r²SCAN gives manganese sulfide (space group P6_3/mmc) an E_form of -1.1 eV/atom. When MnS (amorphous) is measured, the formation enthalpy is -213.8 kJ/mol (298 K, pink form).
r²SCAN predicts that potassium nitrite (space group P2_1/c) has an E_form of -1.0 eV/atom. Experimentally, KNO2 (orthorhombic) has a formation enthalpy of -369.82 kJ/mol (298.15 K).
r²SCAN gives Mn2NiCu (space group Fm-3m) an E_form of -0.1 eV/atom.
GGA-PBE predicts that Mn2Hf2Ta3O13 (space group C2/m) has an E_form of -2.7 eV/atom.
GGA-PBE predicts that lithium tungstate (space group Cmcm) has an E_form of -2.2 eV/atom. When Li2WO4 (hexagonal, R-3) is measured, the formation enthalpy is -1603.7 kJ/mol (298 K).
r²SCAN gives CaCo2MnO6 (space group P6_3/m) an E_form of -2.0 eV/atom.
r²SCAN+D4 predicts that CuTe2Br (space group P2_1/c) has an E_form of -0.2 eV/atom.
r²SCAN predicts that Ti5S8 (space group C2/m) has an E_form of -1.6 eV/atom.
r²SCAN+rVV10 predicts that Li2Th3P4 (space group R-3m) has an E_form of -1.4 eV/atom.
HSE predicts that K2TcOF4 (space group P4/mmm) has an E_form of -2.5 eV/atom.
r²SCAN gives LiCuFe2Te2S2 (space group P222_1) an E_form of -0.5 eV/atom.
r²SCAN+rVV10 predicts that NaGeOsO5 (space group C2/c) has an E_form of -1.6 eV/atom.
r²SCAN predicts that rubidium hexafluorotantalate (space group Fm-3m) has an E_form of -3.5 eV/atom.
r²SCAN predicts that Sr2Ni3Te2O12 (space group R3) has an E_form of -1.7 eV/atom.
r²SCAN gives TaSbO4F2 (space group I212121) an E_form of -2.5 eV/atom.
r²SCAN gives Ag2FeIO6 (space group P2_1/c) an E_form of -0.5 eV/atom.
r²SCAN+U+rVV10 gives Mn3TeCl4 (space group R-3m) an E_form of -1.3 eV/atom.
HSE gives Sr2ZnAs2 (space group Cmc2_1) an E_form of -1.1 eV/atom.
r²SCAN+rVV10 predicts that CaFe2O4-type BaLa2O4 has an E_form of -3.5 eV/atom.
r²SCAN gives ordered Hf0.5Zr0.5Pt (space group Amm2) an E_form of -1.2 eV/atom.
GGA-PBE predicts that half-Heusler TbPdSb has an E_form of -1.1 eV/atom.
r²SCAN+U predicts that CeHf2O6 (space group I4/mmm) has an E_form of -3.8 eV/atom.
r²SCAN predicts that Gd2GeWO8 (space group I-4) has an E_form of -2.9 eV/atom.
r²SCAN predicts that Fe2SnS4 (space group Cmmm) has an E_form of -0.5 eV/atom.
r²SCAN+rVV10 predicts that CdSnSeBr2 (space group Pnma) has an E_form of -0.8 eV/atom.
r²SCAN predicts that LaMoO3 (space group R-3c) has an E_form of -2.8 eV/atom.
r²SCAN predicts that HgPdF4 (space group P4/mbm) has an E_form of -1.5 eV/atom.
r²SCAN+rVV10 predicts that RhTe2 (space group Pa-3) has an E_form of -0.5 eV/atom.
r²SCAN gives Ba4Bi2Cu2O9 (space group Pmmm) an E_form of -1.8 eV/atom.
r²SCAN+U gives La2FeIrO6 (space group P21/c) an E_form of -2.6 eV/atom.
r²SCAN gives Lu2MgGa2 (space group P4/mbm) an E_form of -0.6 eV/atom.
r²SCAN+rVV10 gives thorium pyrophosphate (space group P2_1/m) an E_form of -3.0 eV/atom.